With r2SCAN, we obtain for elpasolite Cs$_{2}$NaSmCl$_{6}$ (at 2 gigapascals) a magnetic moment per atom of 0.50 μB/atom.
With r2SCAN, we obtain for CdHgSeTe in Pmm2, No. 25 (+3% (010) biaxial strain) an E$_{strain}$ of 11.64 meV/atom and an average in-plane stress (σ$_{xx}$ + σ$_{yy}$)/2 (tensile > 0) of 1.990 GPa.